{"compound": "amorphous InGaZnO4 (a-InGaZnO4)", "system": "Zn atom (with a share of the trapped electrons; neighbours O at 1.96 and 2.00 Å; nearest metal Ga at 2.49 Å; 1.65 Å from the defect) at an O vacancy (charge 0; the missing O was bonded to 2 Ga and 2 Zn; nearest metals Ga at 1.4 Å, Zn at 1.6 Å, Zn at 2.3 Å, Ga at 2.4 Å and Zn at 3.5 Å)", "method": "LAK ΔSCF on r²SCAN geometries", "remark": "not checked against measurements; a learned potential made the glass", "Zn 2p chemical shift in binding energy, referenced to the average of all Zn sites in the defect-free film [eV]": 0.26}